formula  space group  method  result
Na2Al2Sb3  P21/c, no. 14  r2SCAN+rVV10  hole effective mass along c 0.88 m₀; m*_h,b 0.99 m₀; a-axis hole mass m_h,a 1.9 m₀
CaGa2As2  P63/mmc, no. 194  r²SCAN  valence-band hole effective mass within the ab plane 0.39 m₀; hole effective mass along c 0.057 m₀
C18H24CuN12O10V2  P-1, no. 2  r2SCAN+rVV10  m_h* (17° from c*) 14 m₀; hole mass m_h at 5 degrees from [110] 48 m₀
BaRuIrO6  P312, no. 149  r²SCAN  valence-band hole effective mass within the ab plane 18 m₀
NaLaSiO4  Pnma, no. 62  r²SCAN  hole effective mass along c 2.3 m₀; m*_h,b 3.0 m₀; a-axis hole mass m_h,a 7.6 m₀
MgO  P63mc, no. 186  r²SCAN  valence-band hole effective mass within the ab plane 9.3 m₀; hole effective mass along c 1.3 m₀
BaPdF5  C2/c  r²SCAN  hole effective mass along c 0.22 m₀; m*_h,b 38 m₀
Y3InO6  Cmc21  r²SCAN  hole effective mass along c 1.5 m₀; a-axis hole mass m_h,a 4.3 m₀; m*_h,b 8.2 m₀
ordered NaAlTe1.5S0.5  C2, no. 5  r2SCAN+rVV10  hole effective mass along c 0.69 m₀; m*_h,b 1.6 m₀; effective mass of holes normal to the (100) plane 2.7 m₀
Pb2CrF6  P-1, no. 2  r2SCAN+U  hole mass m_h at 21 degrees from [10−1] 30 m₀
Li2ScBr5  Cm, no. 8  r2SCAN+rVV10  effective mass of holes at 7° to the bc-plane normal 2.0 m₀; hole mass 7° off the c-axis 6.7 m₀; m*_h,b 12 m₀
LiInP2Se6  C2  r2SCAN+rVV10  m*_h,b 0.54 m₀; hole band mass in a direction inclined at 5° to [100] 0.55 m₀; m_h* (5° from c*) 4.0 m₀
CsCoSbCl6  P312, no. 149  r2SCAN+U+rVV10  valence-band hole effective mass within the ab plane 10 m₀
RbTlZnBr4  P21/m  r2SCAN+rVV10  m*_h,b 1.6 m₀; hole band mass in a direction inclined at 6° to [100] 2.7 m₀; m_h* (6° from c*) 3.7 m₀
SrLa2PtO5  P4/mbm, no. 127  r²SCAN  valence-band hole effective mass within the ab plane 3.4 m₀; hole effective mass along c 1.5 m₀
FrRuS2  Immm  r2SCAN+rVV10  m*_h,b 2.0 m₀; a-axis hole mass m_h,a 2.0 m₀; hole effective mass along c 4.0 m₀
TiSnS3  Pnma, no. 62  r2SCAN+rVV10  a-axis hole mass m_h,a 0.41 m₀; m*_h,b 0.65 m₀; hole effective mass along c 1.0 m₀
CsLuNb6Cl18  P-31c, no. 163  r²SCAN  hole effective mass along c 1.1 m₀
Ba4Ga2O7  P21/c, no. 14  r²SCAN  hole mass m_h at 25 degrees from [10−1] 4.7 m₀; m*_h,b 9.6 m₀; hole mass m_h at 21 degrees from [101] 17 m₀
CsK3Ag2Sb2  Pm  r2SCAN+rVV10  m_h* (4° from c*) 2.7 m₀; m*_h,b 3.7 m₀; hole band mass in a direction inclined at 4° to [100] 6.9 m₀
C16H12B2Mn2O6  P21/c, no. 14  r2SCAN+rVV10  m*_h,b 41 m₀
ordered Mg0.5Cd0.5CoF4  Cmmm, no. 65  r2SCAN+U  a-axis hole mass m_h,a 48 m₀
SrBi6O4(PO4)4  P-1, no. 2  r²SCAN  hole mass m_h at 23 degrees from [101] 3.9 m₀; hole mass m_h at 8 degrees from [10−1] 5.5 m₀; m_h* (12° from b) 7.6 m₀
C11H18Cl3N3O3  Pc  r2SCAN+rVV10  a-axis hole mass m_h,a 5.3 m₀; m*_h,b 33 m₀; out-of-plane hole effective mass (⊥ ab) 38 m₀